Simulation summary

| Formula | Space group | System | Method | Remark | Isotropic component of the aluminum-27 hyperfine interaction [MHz] | ²⁷Al dipolar hyperfine coupling b (A∥ = a_iso + 2b) [MHz] |
|---|---|---|---|---|---|---|
| 2H-aluminium nitride | - | B_Al-S_N complex, charge 0, spin 1/2, about Cs symmetry, nucleus: Al with 4 N at 1.90 to 1.93 Å, 3.12 Å from the atom with the most spin, mean of 2 alike | PBEsol on HSE06 geometries | this charge is never the stable one; the isotropic part lacks core polarization | 30.1 | 1.66 |
| alpha-aluminum(III) oxide | R-3c, rhombohedral | Ca_Al-Mg_Al complex, charge -1, spin 1/2, about C1 symmetry, nucleus: Al with 6 O at 1.85 to 1.98 Å, 2.8 Å from the atom with the most spin | HSE06 | the isotropic part lacks core polarization | -11.5 | 0.72 |